According to r²SCAN with HSE06 band edges, a substitutional Mg impurity at the Cu site in Cu₂GaBS₄ in I-4 (Wyckoff position 2c at (0, 0.5, 0.25)) has a (1-/1+) defect level above the top of the valence band of 2.35 eV and a (1-/1+) defect level below the bottom of the conduction band of 0.73 eV.